Crystal	Symmetry	Case	Functional	Unit-cell parameter a [Å]	Lattice parameter c [Å]	Density [g cm⁻³]	Mean nearest-neighbour (NN) spacing [Å]	min. Ba–1NN distance [Å]	Maximum first-shell bond length around barium [Å]
tetragonal ordered Ba0.75Sr0.25Mg	P4/mmm	-1.5% uniaxial strain along [001]	r²SCAN	4.389	16.73	3.075	3.716	3.766	4.389